First-principles data

We ran DFT-r2SCAN on Y2Ru3Zn (R-3m) and found that its computed energy band gap is 0.0 eV.

We ran DFT-r2SCAN on tetragonal PdPt$_6$In (P4/mmm) and found that its indium 5p occupation number per atom is 2.1 and its mean energy of the filled indium 5p states measured from the Fermi level is -4.83 eV.

When PbVO3 (P4mm) is calculated with r2SCAN+U shifted to the HSE06 gap, the refractive index n (λ → ∞) is 2.24, the electronic part of the relative permittivity (ε$_{el}$) is 5.02, the refractive index n (λ = 589 nm) is 2.32, the long-wavelength birefringence is 0.141, the optical anisotropy Δn (589 nm) is 0.151 and the ν$_d$ is 22.

When orthorhombic KVO$_2$(HPO$_4$) (Pbca) is calculated with r2SCAN shifted to the HSE06 gap, the refractive index n (λ → ∞) is 1.80, the electronic part of the relative permittivity (ε$_{el}$) is 3.23, the refractive index n (λ = 589 nm) is 1.85, the long-wavelength birefringence is 0.163, the optical anisotropy Δn (589 nm) is 0.196 and the ν$_d$ is 21.

When cubic BaSrCaMoO$_6$ (F$\bar{4}$3m) is calculated with DFT-r2SCAN, the main component V$_{zz}$ of the EFG tensor at Ba is 0.00 ×10²¹ V/m², the main component V$_{zz}$ of the EFG tensor at Sr is 0.00 ×10²¹ V/m², the main component V$_{zz}$ of the EFG tensor at Ca is 0.00 ×10²¹ V/m², the main component V$_{zz}$ of the EFG tensor at Mo is 0.00 ×10²¹ V/m², the main component V$_{zz}$ of the EFG tensor at O is -0.98 ×10²¹ V/m² and the EFG asymmetry parameter η at the O site is 0.63.

We ran r2SCAN+rVV10 on monoclinic Sm$_2$TmIn$_3$Se$_6$ (C2/m) and found that its E(VB) − E(VB−1) is 1.58 eV.

We ran r2SCAN+rVV10 on triclinic Fr$_3$Te$_2$Se$_2$ (P$\bar{1}$) and found that its E$_f$ is -0.9 eV atom⁻¹.

We ran DFT-r2SCAN on cubic PrOs$_4$As$_{12}$ (Im$\bar{3}$) and found that its ω$_p$ is 2.12 eV, its RMS Fermi velocity is 2.50 ×10⁵ m/s and its figure of merit ρ$_{0λ}$ is 31.6 ×10⁻¹⁶ Ω m².